When the surface reaction RuF5(ads) + BH2(ads) → RuF4(ads) + BH2F(ads) on Ru(0001) is calculated with harmonic transition-state theory on RPBE//rev-vdW-DF2 (remark: a bond is so stretched that an adsorbate may be little more than its pieces; further bonds break past the saddle), the log10(k_rev/s⁻¹) at 300 °C, per site at unit coverages is -4.9.
When dissociation of adsorbed SiHCl into SiH* and Cl* on Si-terminated t-WSi2(112) (tetragonal) is calculated with harmonic transition-state theory on optB88-vdW//rev-vdW-DF2 (remark: the same calculation in rev-vdW-DF2 missed its lab check on barriers; a lower minimum than the products' lies just after the saddle), the log10(k_rev/s⁻¹) at 300 °C, per site at unit coverages is 7.4.
We ran harmonic transition-state theory on r2SCAN+rVV10//rev-vdW-DF2 on the reaction MoH((CH3)3CN)2Cl* + H* → Mo((CH3)3CN)2Cl* + H2* on Mo(110) (remark: the same calculation in rev-vdW-DF2 missed its lab check on barriers; probably too high; only an estimate, as no saddle converged; further bonds break past the saddle) and found that its log10(k_rev/s⁻¹) at 300 °C, per site at unit coverages is 13.1.
We ran harmonic transition-state theory on optB88-vdW//rev-vdW-DF2 on dissociation of adsorbed SiClI into SiI* and Cl* on Si-terminated t-MoSi2(112) (tetragonal) (remark: the same calculation in rev-vdW-DF2 missed its lab check on barriers; the surface itself rearranges) and found that its log10(k_rev/s⁻¹) at 300 °C, per site at unit coverages is 7.5.
When Br loss from adsorbed Mo(NH2)Br to give Mo(NH2)* and Br* on β-Mo2N(001) with Mo/N termination is calculated with harmonic transition-state theory on r2SCAN+rVV10//rev-vdW-DF2 (remark: the same calculation in rev-vdW-DF2 missed its lab check on barriers), the log10(k_rev/s⁻¹) at 300 °C, per site at unit coverages is 11.7.
We ran harmonic transition-state theory on r2SCAN+rVV10//rev-vdW-DF2 on loss of one H from BHOC(CH3)(CHC(CH3)(O))* to form BOC(CH3)(CHC(CH3)(O))* and H* on rhodium (111) (remark: the same calculation in rev-vdW-DF2 missed its lab check on barriers; the slab's lower magnetic state isn't used) and found that its log10(k_rev/s⁻¹) at 300 °C, per site at unit coverages is 10.1.
When the reaction N2H4* + F* → NH2NH* + HF* on the Ir(111) surface is calculated with harmonic transition-state theory on rev-vdW-DF2 (remark: this method missed its lab check on barriers), the log10(k_rev/s⁻¹) at 300 °C, per site at unit coverages is 9.1.
We ran harmonic transition-state theory on rev-vdW-DF2 on the elementary step CHOH* + * → COH* + H* on NbSi2(10-12) with Si termination (remark: this method missed its lab check on barriers) and found that its log10(k_rev/s⁻¹) at 300 °C, per site at unit coverages is 7.2.
When the reaction Ti(CH3CH(CH3)O)2* → Ti(CH3CH(CH3)O)* + CH3CH(CH3)O* on Si-terminated C49-TiSi2(021) (axes a < c < b) is calculated with harmonic transition-state theory on optB88-vdW//rev-vdW-DF2 (remark: the same calculation in rev-vdW-DF2 missed its lab check on barriers), the log10(k_rev/s⁻¹) at 300 °C, per site at unit coverages is 6.4.
When the reaction Si2H6* → SiH3SiH2* + H* on Ni/Si-terminated NiSi(111) is calculated with harmonic transition-state theory on RPBE//rev-vdW-DF2 (remark: no saddle was found on the path), the log10(k_rev/s⁻¹) at 300 °C, per site at unit coverages is 0.0 and the log10 of the reactive sticking coefficient at 300 °C is -7.1.